Computed values

crystal  system  theory  remark  result
β-Si3N4(0001) with 6.0 NH2 and 6.0 NH per nm²  band of the Si-N stretch of NH2 bonded to Mo and Si (one mode per cell) at the reacting site after the step Mo(CO)6 → Mo(CO)5* + CO, 1.5 nm² cell  PBEsol  not checked against measurements; the product may have lower forms  absolute IR intensity A per cell (E-field perpendicular to the surface) 51 km/mol
hydroxylated (-111) surface of monoclinic HfO₂ with 2.3 terminal OH/nm² and 2.3 bridging OH/nm²  band of the bend of OH bonded to two Hf (the 4th highest in wavenumber of 4 such; one mode per cell) at the reacting site before the step O-H* + O-MoO2Cl* → (O)2MoO2* + HCl (earlier: MoO2Cl2 binds at O-H and loses Cl as HCl), 1.3 nm² cell  PBEsol  not checked against measurements; other bonds also changed, which the equation doesn't show; less sure, as it couples to atoms that were held  absolute IR intensity A per cell (E-field perpendicular to the surface) 13 km/mol
AlN(10-10) passivated with one OH group on every outermost Al and one H atom on every outermost N  band of the Al-O stretch of OH bonded to Al (mixed with the bend of OH bonded to Al; 3 modes per cell) at the reacting site before the step O-H* + SiMe3(NMe2) → O-SiMe3* + HNMe2, 0.9 nm² cell  PBEsol  not checked against measurements; rough, from few k-points  infrared intensity per cell, sum of the two in-plane polarizations 180 km/mol
α-cristobalite SiO₂(101) surface with 4.9 single silanol groups per nm²  band of the Si-O stretch of OH bonded to Si (mixed with the bend of OH bonded to Si; motion of the slab's own bonds; 8 modes per cell) at the reacting site after the step O-SiMe3* + AlCl3 → O-AlCl2* + SiMe3Cl (earlier: SiMe3(NMe2) binds at O-H and loses NMe2 as HNMe2), 1.6 nm² cell  r2SCAN+rVV10  not checked against measurements; the product may have lower forms  absolute IR intensity A per cell (E-field perpendicular to the surface) 560 km/mol
hydrogen-terminated Si(001) 2×1 surface  band of the Si-B stretch of BH2 bonded to two Si (the lower in wavenumber of 2 such; one mode per cell) at the reacting site after the step BH3(g) + H* → BH2* + H2(g) (at a surface Si atom), 2.4 nm² cell  PBEsol  not checked against measurements; other bonds also changed, which the equation doesn't show; the product may have lower forms  absolute IR intensity A per cell (E-field perpendicular to the surface) 1.3 km/mol
otherwise H-terminated Ge(001)-2×1  band of the wag of BH2 bonded to two Ge (one mode per cell) at the reacting site after the step B2H6(g) → BH3* + BH3(g) (at the two atoms of one dimer (bare Ge and bare Ge)), 2.6 nm² cell  r2SCAN+rVV10  not checked against measurements; the product may have lower forms  absolute IR intensity A per cell (E-field perpendicular to the surface) 2.8 km/mol
bare molybdenum (110) substrate  band of the C-H stretch of CH bonded to two C and three Mo (mixed with the C-H stretch of CH bonded to two C, Mo and Pt; the higher in wavenumber of 2 such; one mode per cell) at the reacting site after the step Pt(MeCp)Me3 → Pt(MeCp)Me2* + Me*, 1.1 nm² cell  rev-vdW-DF2  not checked against measurements; other bonds also changed, which the equation doesn't show; the product may have lower forms  absolute IR intensity A per cell (E-field perpendicular to the surface) 0.0 km/mol
amorphous InGaZnO₄ with 6.9 OH/nm²  band of the bend of OH bonded to Al and Zn (the lower in wavenumber of 2 such; one mode per cell) at the reacting site after the step O-AlCl2* + H2O → O-AlCl(OH)* + HCl (earlier: AlCl3 monomer binds at O-H and loses Cl as HCl), 1.2 nm² cell  r2SCAN+rVV10  not checked against measurements; one small patch, and a learned potential made the glass; noisy force constants; the product may have lower forms  absolute IR intensity A per cell (E-field perpendicular to the surface) 0.8 km/mol
bare Cu(110)  band of the Mo-O stretch of O bonded to Cu and Mo (one mode per cell) at the reacting site after the step MoO2Cl2 → MoO2Cl* + Cl*, 1.1 nm² cell  PBEsol  not checked against measurements; the product may have lower forms  absolute IR intensity A per cell (E-field perpendicular to the surface) 10 km/mol
bare ruthenium (0001) substrate  band of the rock of CH3 bonded to three Ru (4 modes per cell) at the reacting site before the step AlMe2* → AlMe* + Me* (earlier: AlMe3 monomer dissociates at its bond to Me), 1.0 nm² cell  rev-vdW-DF2  not checked against measurements; one Me had left the Al atom beforehand, which the equation doesn't show; other bonds also changed, which the equation doesn't show  absolute IR intensity A per cell (E-field perpendicular to the surface) 0.0 km/mol
Ir(111), with a quarter layer of O in fcc hollows (2×2)  band of the Pt-C stretch of CH3 bonded to Pt (2 modes per cell) at the reacting site after the step Pt(MeCp)Me3 → C9H15Pt* + H* (Pt(MeCp)Me3 dissociates at a C-H bond of the ring's methyl), 1.0 nm² cell  PBEsol  not checked against measurements; the product may have lower forms  absolute IR intensity A per cell (E-field perpendicular to the surface) 6.4 km/mol
clean monoclinic ZrO₂(-111) surface  band of the Zr-O stretch of O bonded to Mo and Zr (mixed with the Mo-O stretch of O bonded to Mo and three Zr; Mo-Cl stretch of Cl bonded to Mo; one mode per cell) at the reacting site after the step MoO2Cl2 → MoO2Cl* + Cl*, 1.3 nm² cell  PBEsol  not checked against measurements; the product may have lower forms; rough, from few k-points  infrared intensity per cell, sum of the two in-plane polarizations 21 km/mol
pristine α-Al₂O₃(0001)  band of the torsion of CH3 bonded to Si (the lower in wavenumber of 2 such; one mode per cell) at the reacting site after the step SiMe3Cl → SiMe3* + Cl*, 1.4 nm² cell  PBEsol  not checked against measurements; other bonds also changed, which the equation doesn't show; the product may have lower forms; rough, from few k-points  infrared intensity per cell, sum of the two in-plane polarizations 11 km/mol
bare Rh(111)  band of the C-H stretch of CH3 bonded to N (the lower in wavenumber of 2 such; 2 modes per cell) at the reacting site before the step NMe2* + H* → HNMe2 (earlier: HNMe2 dissociates at a bond to H), 1.0 nm² cell  rev-vdW-DF2  not checked against measurements  absolute IR intensity A per cell (E-field perpendicular to the surface) 3.2 km/mol